First-principles data

Task: estimate the PET-OMat-S (machine-learned potential) result for Sc3InAlN5 (110) (I4mm) (4.5 Å thick film).
Answer: surface energy 0.9 J/m2

Q: What does CHGNet 0.3.0 (machine-learned potential) give for chalcopyrite magnesium germanium phosphide (110) (8.2 Å thick film)?
A: The surface energy is 0.5 J/m2.

Task: estimate the r2SCAN result for the (110) surface of TiTaSi4 (F222) (4.1 Å film).
Answer: surface energy 2.0 J/m2

Task: estimate the PBE result for anti-CdI2-type silver subfluoride (11-20) (4.6 Å thick film).
Answer: surface energy 0.6 J/m2

Q: What does PBE give for hexagonal close-packed cadmium (10-11) (11.9 Å thick film) (remark: doubtful: the cells may differ in a second way, such as a distortion that only some of them made, so their differences needn't come from the stated change)?
A: The surface energy is 0.4 J/m2.
Experiment gives Cd (phase not stated) a mean surface energy of 0.67 J/m² (573 K).

Task: estimate the PBEsol result for FeCoB (110) (Fmmm) (3.6 Å thick film).
Answer: surface energy 3.0 J/m2

Q: What does PBE give for rock-salt cesium chloride (001) (10.3 Å thick film) (remark: doubtful: it includes the strain energy of another functional's geometry)?
A: The surface energy is 0.1 J/m2.

Task: estimate the PBEsol+D3 result for orthorhombic zinc germanium nitride (100) (Pna21) (13.6 Å thick film) (remark: doubtful: it includes the strain energy of another functional's geometry).
Answer: surface energy 2.2 J/m2

Task: estimate the PBEsol result for MnP-type chromium phosphide (010) (9.1 Å thick film) (remark: doubtful).
Answer: surface energy 2.5 J/m2

Task: estimate the r2SCAN+rVV10 result for rutile ruthenium dioxide (001) (7.7 Å thick film) (remark: doubtful: it includes the strain energy of another functional's geometry).
Answer: surface energy 2.3 J/m2

Q: What does PW91 give for the (010) surface of IrPd3 (P21/m) (3.9 Å film) (remark: doubtful: it includes the strain energy of another functional's geometry)?
A: The surface energy is 1.7 J/m2.

Task: estimate the PET-OMat-S (machine-learned potential) result for a (100) slab of cuprostibite (dicopper antimonide) (10.1 Å thick film).
Answer: surface energy 0.9 J/m2

Q: What does PET-OMAD-S (machine-learned potential) give for SrCaTi2O6 (100) (I-42m) (10.8 Å thick film)?
A: The surface energy is 1.0 J/m2.

Task: estimate the PBE result for ε-titanium monoxide (10-10) (15.6 Å thick film) (remark: doubtful: it includes the strain energy of another functional's geometry).
Answer: surface energy 2.1 J/m2

Task: estimate the MACE-MPA-0+D3(BJ) (machine-learned potential) result for a (110) slab of roquesite (copper indium sulfide) (7.8 Å thick film).
Answer: surface energy 0.7 J/m2

Task: estimate the r2SCAN result for the (10-10) surface of hexagonal NiSe (P63/mmc) (9.5 Å film).
Answer: surface energy 0.5 J/m2

Task: estimate the PBE+D3 result for the (11-20) surface of CdZn2SeTe2 (P3m1) (8.5 Å film) (remark: doubtful: it includes the strain energy of another functional's geometry).
Answer: surface energy 0.3 J/m2

Q: What does r2SCAN give for Te2Se (100) (C2) (7.2 Å thick film) (remark: doubtful: it includes the strain energy of another functional's geometry)?
A: The surface energy is 0.1 J/m2.

Task: estimate the PBE result for the (11-20) surface of TaNbC2 (P-6m2) (9.1 Å film) (remark: doubtful: it includes the strain energy of another functional's geometry).
Answer: surface energy 2.5 J/m2

Task: estimate the revPBE+D3(BJ) result for SnSeS (110) (Imma) (8.0 Å thick film) (remark: doubtful: it includes the strain energy of another functional's geometry).
Answer: surface energy 0.6 J/m2

Task: estimate the PBEsol result for the (110) surface of TaZrCN (P4/mmm) (4.5 Å film).
Answer: surface energy 1.9 J/m2

Q: What does PBE give for MnNiAgGa (110) (P4mm) (6.1 Å thick film)?
A: The surface energy is 1.2 J/m2.

Q: What does MEAM (force field) give for hexagonal close-packed manganese (0001) (4.0 Å thick film)?
A: The surface energy is 1.3 J/m2.

Q: What does PET-OMat-S (machine-learned potential) give for the (010) surface of CoPt2Al2 (Imm2) (3.7 Å film)?
A: The surface energy is 1.6 J/m2.

Q: What does LDA give for C49-titanium disilicide (001) (8.8 Å thick film)?
A: The surface energy is 2.0 J/m2.

Q: What does PBE give for RuNiAl2 (110) (P4/mmm) (10.5 Å thick film) (remark: doubtful: it includes the strain energy of another functional's geometry)?
A: The surface energy is 1.9 J/m2.

Q: What does r2SCAN give for the (100) surface of In3GaTe2Se2 (C2) (8.2 Å film)?
A: The surface energy is 0.1 J/m2.

Task: estimate the PBEsol result for the (010) surface of CdV2O6 (C2/m) (5.4 Å film).
Answer: surface energy 0.4 J/m2

Task: estimate the PBEsol result for the (001) surface of LiCu2F5 (Cmcm) (4.9 Å film).
Answer: surface energy 0.5 J/m2

Task: estimate the PBEsol result for a (010) slab of gudmundite (FeSbS) (8.8 Å thick film) (remark: doubtful).
Answer: surface energy 1.2 J/m2

Task: estimate the PBE+D3(BJ) result for rubidium germanium chloride (100) (P21/m) (21.9 Å thick film) (remark: doubtful: it includes the strain energy of another functional's geometry).
Answer: surface energy 0.2 J/m2

Task: estimate the PET-MAD-S 1.6 (machine-learned potential) result for TiMo3N2 (010) (Imm2) (4.2 Å thick film).
Answer: surface energy 1.9 J/m2